First-principles data

HSE06 gives Si on Hf's site next to W on Hf's site in monoclinic HfO2 (space group P21/c) (charge 0, spin 1, about C1 symmetry, nucleus: Hf with 7 O at 2.07 to 2.30 Å, 3.33 Å from the atom with the most spin) a net spin within the atom's Voronoi cell of 0.005 electrons, a s-projected spin magnetization within the atom's PAW sphere of 0.001 electrons and a d-orbital spin population in the atom's PAW sphere of 0.004 electrons. DD-PBE0 on HSE06 geometries predicts that vanadium (V, which isn't a vacancy) on Si's site in 3C-SiC (space group F-43m) (3C polytype, charge 0, spin 1/2, about D2d symmetry, nucleus: V with 4 C at 1.96 Å, part of the defect and with the most spin) has a net spin within the atom's Voronoi cell of 0.978 electrons.